First-principles data

compound & symmetry & case & method & remark & result \\
\hline
ThTlTe2Br & #11 & (110) surface plane, 8.0 Å thick & DFT (r2SCAN) & - & EA 4.01 eV \\
Ca3Ag2 & #127 & - & DFT (PBEsol) & - & minimum optical phonon frequency ω_min at the Γ point (imaginary modes negative) 66.39 cm-1 \\
delafossite silver aluminate & #166 & Al-site Cr, 1-in-16 replacement & DFT (r2SCAN) & - & substitution energy 2.09 eV \\
CsKNa2Te2 & P4mm & neutral K vacancy, 24-atom cell, from the pure elements & MACE-MPA-0 (machine-learned potential) & - & ΔE_f 1.66 eV \\
Na3Ba3AsSb2 & #189 & - & BEEF-vdW & - & theoretical minimum direct band gap 0.741 eV \\
SrNiTeO6 & P312 & (11-20) surface, 10.0 Å film & SCAN+rVV10 & doubtful: the cells may be in different spin or electronic states, so their differences needn't come from the stated change & EA 5.84 eV \\
Lu2BiO2 & - & thin film exposing the (101) face, thickness ≈ 7 Å, indices referred to the ordered cell, Y substituted for the outermost Lu & hybrid DFT (HSE06) & - & DOS within ~0.2 eV of E_F 0.183 states/eV per atom \\
copper thiophosphate (Cu3PS4) & #215 & neutral S on the P site, supercell size: 32 atoms, reference: pure elements & DFT (r2SCAN) & - & ΔE_f 2.56 eV \\